{"formula": "La2Cr2O3Se2", "sg": "I4/mmm", "case": "on the lattice of La2Cr2O3S2", "xc": "PET-OMat-S (machine-learned potential)", "lowest zone-centre optic mode frequency (negative when imaginary) [1/cm]": 67.57}
{"formula": "TaSb2", "sg": "I4/mmm", "xc": "PET-OMat-S (machine-learned potential)", "mean atomic volume [Å³ per atom]": 21.8}
{"formula": "AgBS₂", "sg": "#15", "case": "-3% (001) biaxial strain, out-of-plane dimension fixed", "xc": "rVV10", "elastic strain energy [meV/atom]": 14.62, "avg. in-plane stress (+ = tension) [GPa]": -4.202}
{"formula": "SrV₂O₆", "sg": "#12", "xc": "HSE06+BSE", "EB of the lowest-lying direct exciton [eV]": 1.311, "energy of the first bright exciton [eV]": 3.351, "index of refraction at 589 nm (excitons included)": 2.339}